Calculated properties

[PBEsol on rescaled r²SCAN geometries] cubic Si (Fd-3m), (111) cleavage through a layer of substitutional As on Si sites, Γ_As = 7.8 nm⁻² (1 per primitive 2D cell), cell charge q = 0, cleaved between atomic planes spaced by 2.36 Å (remark: not checked against measurements; the guests' form in the crystal is probably only metastable): change in relaxed work of separation per As atom (bulk-to-surface segregation energy, negative if embrittling) = -1.87 eV, relative change in relaxed cleavage energy compared with the pristine crystal = -71.9 %, Griffith work of fracture after relaxation (both fracture surfaces together) = 0.916 J m⁻²